DFT results

the gas-phase reaction AlH2(MeCp) → AlH2 + MeCp was studied in ωB97M-V//PBE0-D3(BJ) (remark: not checked against measurements), where its 298 K enthalpy of reaction equals 344.8 kJ mol⁻¹.